When NaZrS2 (R-3m, No. 166) is calculated with DFT (LDA), the near-Fermi-level density of states (DOS, window half-width ≈ 0.2 eV) is 0.422 states/eV per atom and the mean Fermi speed is 4.860 10⁵ m/s.
We ran vdW-DF3-opt2 on Y3NiZn2Al3 (P-62m, No. 189) and found that its near-Fermi-level density of states (DOS, window half-width ≈ 0.2 eV) is 0.689 states/eV per atom.